Computed values

Within r2SCAN+D4, substitutional sulfur on the selenium site (SSe) in tetragonal CdZnSe2 (space group I-42d, No. 122) (1 of 16 replaced) (remark: doubtful: it includes the strain energy of another functional's geometry) is found to have an energy of substitution of -0.27 eV.

Within MACE-MPA-0 (machine-learned potential), Pb substituting for Cd (site 2 of 2) in MgCd2Te3 (space group Cc) (1 in 12) is found to have an energy of substitution of 0.80 eV.

Substitutional lead on the germanium site (PbGe) (next to 2 Ge, 4 Hf and 3 Zr) in orthorhombic HfZrGe2 (space group Pmc21, No. 26) (1 of 16 replaced) was studied in DFT (r2SCAN), where its energy of substitution equals 2.05 eV.

Within DFT-PBEsol, Hf substituting for Ti in Ti2IrRhCo2Al2 (space group P-4m2) (1 in 8) is found to have an energy of substitution of 0.25 eV.

Within vdW-DF-cx, substitutional vanadium on the tantalum site in orthorhombic Ta2O5 (space group Cmmm, No. 65) (1 of 8 replaced) (remark: doubtful: it includes the strain energy of another functional's geometry) is found to have an energy of substitution of 2.57 eV.

Within r2SCAN+D3(BJ), substitutional molybdenum on the tantalum site (MoTa) (12-fold site) in orthorhombic Ta3B4 (space group Immm, No. 71) (1 of 15 replaced) is found to have an energy of substitution of 1.34 eV.

Within DFT (r2SCAN), substitutional hafnium on the yttrium site (HfY) (14-fold site) in tetragonal Y3ZrRh4 (space group P4/mmm, No. 123) (1 of 12 replaced) is found to have an energy of substitution of 0.12 eV.

Cs substituting for Ba in Ba2Au4Sn3Sb (space group C222) (1 in 6) was studied in hybrid DFT (HSE06), where its energy of substitution equals 2.26 eV.

Substitutional tin on the magnesium site (SnMg) in monoclinic Mg2C3 (space group C2/m, No. 12) (1 of 24 replaced) was studied in WC (remark: doubtful: it includes the strain energy of another functional's geometry), where its energy of substitution equals 2.96 eV.

Within BLYP, substitutional cadmium on the indium site (CdIn) (site 2 of 5) in monoclinic In5GaP3As3 (space group Pm, No. 6) (1 of 10 replaced) (remark: doubtful: it includes the strain energy of another functional's geometry) is found to have an energy of substitution of 0.67 eV.

Within DFT-PBEsol, substitutional barium on the lanthanum site (BaLa) (14-fold site) in triclinic La3GaAl3 (space group P-1, No. 2) (1 of 12 replaced) (remark: doubtful: the cells may differ in a second way, such as a distortion that only some of them made, so their differences needn't come from the stated change) is found to have an energy of substitution of 1.08 eV.

Ga substituting for Si (6-fold site) in Zr10Si7 (space group P-31m) (1 in 21) was studied in DFT (r2SCAN), where its energy of substitution equals 0.93 eV.